We ran HSE06 on NaSrPbNbO6 (F-43m) and found that its calculated energy gap is 3.47 eV.